Simulation summary

unsaturated bond on a Ga atom bonded to three As atoms, close to the interface of HfO2 on GaAs(110), 0.9 Å into the GaAs from interface 1, its upper (110) face against HfO2
functional: HSE06 hybrid DFT
remark: one site in one model
total spin moment in charge state 0: 1 μB
shortest interatomic distance from the Ga atom to a bonded neighbour, As, charge state 0: 2.491 Å
partial charge of the gallium atom from intrinsic atomic orbitals, charge state 0: -0.05 e
peak single-atom spin from Hirshfeld population analysis, on Ga, in the 0 charge state: 0.45 μB

near-interface oxygen vacancy in a-HfO2/a-InGa3Zn2O8, d = 1.0 Å from interface 1 into a-HfO2, local coordination 3 × Hf
functional: HSE06 hybrid DFT
remark: one site in one model
total spin moment in charge state 0: 0.00 μB
d(Hf–Hf), shortest across the vacancy in the 0 charge state: 3.26 Å

an O vacancy with added 2 H near the interface of amorphous Al2O3 on bixbyite In2O3(001), 2.4 Å into the bixbyite In2O3 from interface 1
functional: HSE06 hybrid DFT
remark: one site in one model
total spin moment in charge state 0: 0.00 μB

Sn_Ga in free-standing monolayer GaSe
functional: HSE06 hybrid DFT
remark: such sites, shapes and spins missed their lab check
net spin polarization N_↑ − N_↓ in the +1 charge state: 0.0 μB
Sn–Se bond length to the nearest neighbor (q = +1): 2.58 Å
Bader charge of the Sn atom in charge state +1: 0.87 e
net spin polarization N_↑ − N_↓ in the 0 charge state: 1 μB
Sn–Se bond length to the nearest neighbor (q = 0): 2.69 Å
Bader charge of the Sn atom in charge state 0: 0.76 e